First-principles data

[r2SCAN] Ni3CdB2 [C2/m]: E_form = -0.2 eV/atom
[r2SCAN] In2SiF6 [C2/m]: E_form = -2.7 eV/atom